First-principles data

[r2SCAN+rVV10] AgCuGa4 (101) surface (space group P4/mmm), t_film = 3.4 Å: electron work function = 4.42 eV